Simulation summary

## TiIrAu, slab model of the (100) surface, about 13 Å thick (on the ordered crystal's own axes), with Pt for the outermost Au
HSE06 results
work function: 4.73 eV

## HfIrCoAl (F-43m), (1 1 0) facet, 8.7 Å film
HSE06 results
remark: doubtful
work function: 4.21 eV

## TiVN (P3m1), (11-20) facet, 8.7 Å film
r2SCAN results
remark: doubtful
work function: 3.22 eV

## CoNi4 (R-3m), (10-11) facet, 4.2 Å film
r2SCAN results
work function: 4.58 eV

## CoNi2 (C2/c), (110) surface, 10.6 Å film
PBEsol results
work function: 4.67 eV

## Cs2NaScH6, (110) film, about 9 Å thick, with I for the outermost H
HSE06 results
remark: doubtful: this k-mesh is coarse for a metal
work function: 3.15 eV

## Ag4CuAl3 (P2/m), (1 1 0) facet, 4.9 Å film
LDA results
work function: 4.59 eV

## Mo3IrPt2 (P2/m), (1 0 0) facet, 4.9 Å film
PBEsol results
work function: 5.22 eV